First-principles data

Crystal, Method, Remark, Formation energy of the Ag vacancy [eV], Formation energy of the Ag self-interstitial [eV]
Ag self-diffusion in bulk fcc Ag, RPBE, the same calculation in r2SCAN missed its lab check, 0.66, 2.56